Calculated properties

Within ωB97M-V/C-PCM//B3LYP-D4, Si–N bond cleavage by F⁻ in the silicon nitride cluster model Si(NH2)(OH)2-NH2 in aqueous solution (with 3 extra explicit water molecules and 1 M etchant, via an associative route) (remark: this method missed its lab check; in ωB97M-V/SMD it lies below a neighboring minimum, so is no barrier from that side) is found to have a ΔG‡ for H transfer via TS3 measured from the separated reactants at 25 °C of 37.1 kJ/mol.
gaseous SnMe(NH2) (name: amido(methyl)tin) was studied in r²SCAN-D4//ωB97X-D3(BJ) (remark: not checked against measurements), where its IP_vert equals 8.15 eV, its adiabatic ionization energy equals 7.89 eV, its vertical electron affinity equals 0.21 eV, its adiabatic electron affinity (EA_a) equals 0.45 eV and its anion VDE equals 0.61 eV.